Computed values

Calculations on Bi6O8ICl (space group I4/mmm, #139) with MACE-MPA-0 (machine-learned potential) yield a transverse speed of sound in a polycrystal of 1.782 km/s and an elastic Debye temperature of 222.2 K.